DFT results

formula, symmetry, case, method, remark, result
trigonal As2 Ca1 Cd2, P-3m1, ε_biax = +3% in the (0001) plane, DFT (PBE), without LO-TO splitting, maximum zone-center phonon frequency (no LO-TO splitting) 169 1/cm
In2GaAlSe6, R3, -, MACE-MPA-0 (machine-learned potential), without LO-TO splitting, maximum zone-center phonon frequency (no LO-TO splitting) 241 1/cm
S6 Ti1 Zr1, -, "atomically thin sheet, biaxially strained in plane by +1.5%", HSE06 hybrid DFT, doubtful, conduction band minimum below the vacuum level 4.9 eV
Sn2GeSiO8, R3m, -, DFT (PBE), -, formation energy from the elements -1.7 eV per atom
Co2GeSi, P21, -, DFT (PBE), -, lattice parameter a 4.535 Å; b-axis length 4.537 Å; c 4.550 Å; mass density 7.752 g/cm³; average nearest-neighbour interatomic distance 2.345 Å; angle between the a and c axes of the conventional cell 90.61 degrees
trigonal C1 Hf1 N1 Ta1, P3m1, with the lattice vectors of TaNbCN, PET-OMat-S (machine-learned potential), without LO-TO splitting, maximum zone-center phonon frequency (no LO-TO splitting) 657 1/cm
orthorhombic Nb1 Si8 Ta1 Ti2 V4, Amm2, -2.4% strain applied along the [100] axis, DFT (PBEsol), -, mean atomic volume 14 A^3/atom
tetragonal Bi1 Mg1 Re1 Sb1, I4/mmm, -, DFT (PBEsol), -, lattice parameter a 4.297 Å; c 19.24 Å; mass density 10.12 g/cm³; average nearest-neighbour interatomic distance 2.908 Å; smallest first-neighbour distance of rhenium 2.816 Å; maximum distance from Re to its first-shell neighbors 3.038 Å